Task: estimate the harmonic transition-state theory on r2SCAN+rVV10//rev-vdW-DF2 result for the elementary step CH$_3$CH$_2$OH* + F* ⟶ CH$_3$CH$_2$O* + HF* on F-precovered Ru(0001) at 11.8 F per nm² (1.02 nm² of surface per periodic cell) (remark: the same calculation in rev-vdW-DF2 missed its lab check on clean surfaces' barriers).
Answer: common logarithm of the rate constant of the forward reaction in s⁻¹ per site, at 200 °C and unit coverages 1.6, common logarithm of the rate constant of the forward reaction in s⁻¹ per site, at 300 °C and unit coverages 3.7 and common logarithm of the rate constant of the forward reaction in s⁻¹ per site, at 400 °C and unit coverages 5.1

Task: estimate the harmonic transition-state theory on rev-vdW-DF2 result for the reaction IrCp(CO)2* → Ir(CO)2* + (Cp)* on Ir(111) precovered with 3.7 NH per nm² (1.61 nm² cell) (remark: this method missed its lab check on clean surfaces' barriers; an adsorbate's ring lies on the surface, and has nearly left its metal; the layer has a lower arrangement that the search missed; the search may have missed a lower arrangement of the layer; may be too fast, as any rise to the separated fragments isn't counted).
Answer: decadic logarithm of the forward rate coefficient in s⁻¹ at 200 °C 9.3, decadic logarithm of the forward rate coefficient in s⁻¹ at 300 °C 10.1 and decadic logarithm of the forward rate coefficient in s⁻¹ at 400 °C 10.7